oxygen interstitial in the subsurface region of Pt(111), the most weakly bound atom of an adsorbed layer of 4.2 O atoms/nm² (2 per cell), with the others left on the surface, most stable site 2.15 to 4.3 Å deep; rev-vdW-DF2 (remark: this method missed its lab check on pure metals); E − E(O on surface) 2.36 eV